Calculated properties

Crystal  Symmetry  Case  Theory  Remark  E_vac − E_CBM [eV]  measured
TlTbSe2  R-3m  (0001) surface, ending in half a plane of Tl over Se, from the bulk band edges  r2SCAN+rVV10  4f levels left out  2.31  -
chalcopyrite zinc germanium arsenide  -  (101) slab, terminated by half a plane of As, with Zn, As and Ge beneath, from the bulk band edges  HSE  -  3.80  ZnGeAs2 (chalcopyrite, I-42d): electron affinity = 4.2 eV
NiV2Te2O10  P-1, No. 2  (101) slab, terminated by half a plane of Te, with O beneath, from the bulk band edges  HSE  -  4.42  -
MnSn5Se6  C2/m, No. 12  (001) slab, terminated by half a plane of Sn, with Se beneath, from the bulk band edges  r2SCAN+rVV10  -  3.76  -
CaCu2O4  Pmna  (001) surface, ending in half a plane of O over Cu, from the bulk band edges  r²SCAN  -  6.05  -
Na2CO3  C2/m  (101) surface, ending in NaCO2 over O, from the bulk band edges  r²SCAN  -  0.11  -
Mg2GaSbN4  Pmn21, No. 31  (010) slab, Mg2N2-terminated, with GaSbN2 beneath, from the bulk band edges  HSE  -  2.89  -
WO(PO4)  Pna21, No. 33  (010) slab, O2P-terminated, with O beneath, from the bulk band edges  r2SCAN+U  -  5.83  -
SrSnSiO5  C2/c, No. 15  (100) slab, O-terminated, with O and SrSnSiO beneath, from the bulk band edges  r²SCAN  -  2.91  -
yavapaiite-type BaGe(PO4)2  -  (001) slab, terminated by half a plane of Ba, with O beneath, from the bulk band edges  HSE  -  -1.59  -
Nd2NCl3  Pbcn, No. 60  (010) slab, terminated by 0.5 Cl (out of NCl), with Nd, Cl, NCl0.5 (out of NCl) and Cl beneath, from the bulk band edges  HSE  4f levels left out  2.19  -
SrTe3O8  P42/m, No. 84  (211) slab, terminated by half a plane of O, with Te (out of TeO), O (out of TeO), half a plane of O and SrO beneath, from the bulk band edges  r²SCAN  -  3.08  -
LaPdSbO6  P-31c, No. 163  (10-12) slab, terminated by 2 O, with 2 O and PdSb beneath, from the bulk band edges  HSE  -  4.31  -
silver pyrosulfate  P-1, No. 2  (100) slab, O-terminated, with O, O and 2 Ag beneath, from the bulk band edges  HSE  -  3.50  -
Cs4MnAs2S8  P-1, No. 2  (010) slab, Cs-terminated, with 2 S beneath, from the bulk band edges  r2SCAN+rVV10  -  2.14  -
YIn(BO3)2  R-3, No. 148  (01-12) slab, terminated by half a plane of O, with half a plane of B2O2, half a plane of O and YIn beneath, from the bulk band edges  r²SCAN  -  3.23  -
wadsleyite (magnesium orthosilicate)  -  (010) slab, terminated by half a plane of Mg, with O beneath, from the bulk band edges  r²SCAN  -  0.29  -
BaLaBS4  P21/m, No. 11  (10-1) slab, La-terminated, with 2 S beneath, from the bulk band edges  r²SCAN  -  1.81  -
AgCd2AlO4  I-42m, No. 121  (001) slab, terminated by half a plane of Cd, with 2 O beneath, from the bulk band edges  r²SCAN  -  4.73  -
Ti(AsO4)F  C2/c  (111) surface, ending in O over F and AsO, from the bulk band edges  r²SCAN  -  6.48  -
Ba4HfAs4  P42/nmc  (210) surface, ending in Ba (out of BaAs) over As (out of BaAs), Ba (out of BaAs), As (out of BaAs), Ba (out of BaAs), Hf, As (out of BaAs) and BaAs, from the bulk band edges  HSE  -  1.79  -
ilmenite-type ZnSiO3  R-3  (0001) surface, ending in Zn over 3 O, from the bulk band edges  HSE  -  0.92  -
FePS  P21/c  (100) surface, ending in S over Fe, from the bulk band edges  HSE  -  5.30  -
cadmium germanium nitride  Pna21, No. 33  (010) slab, N-terminated, with CdGe beneath, from the bulk band edges  HSE  -  4.31  -